First-principles data

La_Hf in tetragonal HfO2 was studied in r²SCAN with HSE06 band edges (remark: less sure for a partly filled d or f shell; the host's gap may be too narrow; set by a bond between the host's own atoms, which hardly bind the guest; this method missed its lab check), where its charge-state transition level (−/+) referenced to the VBM equals 1.32 eV and its charge-state transition level (−/+) under the CBM equals 5.05 eV.

Within DFT (r2SCAN), a Ni_i-Se_Si pair in Si (M_tot = 0 μ_B at q = +2, M_tot = 1 μ_B at q = +1) (remark: this method missed its lab check) is found to have a charge-state transition level (+/2+) referenced to the VBM of 0.13 eV and a charge-state transition level (+/2+) under the CBM of 0.64 eV.

Within DD-r²SCAN, a V_Zr-V_O pair in HfZrO4 (space group Pc, monoclinic) (O site, 1 Hf + 2 Zr neighbours at a mean 2.11 Å, net moment 0 μB at charge 0 and 1 μB at charge -1) (remark: one charge is never the lowest (negative U)) is found to have a charge-state transition level (−/0) referenced to the VBM of 1.82 eV and a charge-state transition level (−/0) under the CBM of 4.51 eV.

N_i in rhombohedral BaTiO3 was studied in hybrid DFT (HSE06) (remark: a lower state may be missing; the host's gap is unsure; this method missed its lab check), where its charge-state transition level (2+/3+) referenced to the VBM equals 1.58 eV, its charge-state transition level (2+/3+) under the CBM equals 2.58 eV, its charge-state transition level (0/2+) referenced to the VBM equals 2.06 eV, its charge-state transition level (0/2+) under the CBM equals 2.10 eV, its charge-state transition level (−/0) referenced to the VBM equals 2.77 eV and its charge-state transition level (−/0) under the CBM equals 1.39 eV.

Within hybrid DFT (HSE06), Be on Si's site next to Mg on Si's site in 4H-SiC (space group P63mc) (on the hexagonal site of Si and the hexagonal site of Si, net spin 2 μB at charge 0 and 1 μB at charge -1, in a metastable form at charge -1) (remark: the spin is unsure) is found to have a charge-state transition level (−/0) referenced to the VBM of 0.72 eV and a charge-state transition level (−/0) under the CBM of 2.42 eV.